Computed values

r2SCAN+rVV10 run on VCu2LiSe4 [#111], Vac_Se^{0} finished: change of the net moment by a vacancy = 0.00 μB
r2SCAN run on K2B4N4S [#194] finished: computed least direct gap = 2.27 eV
PET-MAD (on structures that it relaxed, not DFT) run on Ru3ThB2 (11-21) surface [#191] finished: barrier to splitting gaseous N2 by a learned potential, which relaxed the structures = 0.00 eV
PBE run on PtCa [#221] finished: density = 9.16 g/cm³, energy above competing phases = 40 meV/atom, cohesive energy = 4.57 eV/atom, states at Fermi level = 0.29 per eV per atom
PBEsol barriers and modes in the five-frequency model run on Al in Cu at 600 °C finished: log10 of the solute's D in cm²/s = -13.62
r2SCAN+rVV10 run on Y2O2(SeO3) [Cmc21] finished: formation energy = -2.8 eV per atom
r2SCAN run on Ru2Ir2B [P63/mmc] finished: volume = 12 Å³ per atom
r2SCAN run on Th2LiCCl2 [#164] finished: volume = 20 Å³ per atom
r2SCAN run on Bi2TbO4Cl [#123] finished: density = 8.34 g/cm³, energy above competing phases = -80 meV/atom
r2SCAN+rVV10 run on BiZrH [#129] finished: formation energy = -0.5 eV per atom
PBEsol run on Al2O3: α-Al2O3 with 1 O and 4 H added, in charge state +2, structure eae861 finished: energy from the start = -1.64 eV
HSE06 run on TiTl2TeO6 [#146] finished: computed least direct gap = 2.12 eV
HSE (33% exact exchange) defect and phase energies in mass action run on zinc-doped GaAs with a dopant concentration of 10^19.3 cm⁻³, grown at 1000 °C and anion share 0.5 finished: log10 of the solubility per cm³ = 20.24, supersaturation = -0.500 eV
r2SCAN+rVV10 run on GaPtNa2 [#216] finished: volume = 17 Å³ per atom
RPBE run on RhNi3As2 (111) surface [#99] finished: adsorption energy of H by RPBE = -0.45 eV, adsorption energy of CH3 by RPBE = 0.91 eV, adsorption energy of H less that of CH3 by RPBE = -1.36 eV
HSE06 run on Mg3Ga2S6 [R3] finished: computed band gap = 3.2 eV
HSE06 run on In2TeO6 (indium tellurate) [#150] finished: computed band gap = 3.2 eV
r2SCAN run on ordered Na1.5Li0.5ScO2F [#156] finished: hole self-trapping energy = 0.65 eV, depth of the self-trapped hole's level = 1.87 eV
r2SCAN run on Cu: the Cu(111) surface with 3 O and 3 H added, structure 906ac7 finished: energy from the start = -0.33 eV
HSE06 run on LaCsSeS [#156] finished: computed band gap = 3.2 eV
r2SCAN run on K6Cs20Si6O25 [#146] finished: volume = 25 Å³ per atom
a learned potential, on a structure that the potential relaxed and DFT didn't run on Zn2Pb5F14 [#2] finished: volume by a learned potential, on a structure that it relaxed and DFT didn't = 14.66 Å³ per atom, formation energy by a learned potential, on a structure that it relaxed and DFT didn't = -2.399 eV per atom, energy above rivals by a learned potential, on a structure that it relaxed and DFT didn't = 30 meV per atom
PBEsol run on Si: silicon with 1 C, 1 O, 1 Si and 1 H added, structure 6c669b finished: energy from the start = 0.12 eV
r2SCAN+rVV10 run on Au4Sc [#87] finished: density = 15.87 g/cm³, energy above competing phases = -39 meV/atom, cohesive energy = 4.48 eV/atom, states at Fermi level = 0.28 per eV per atom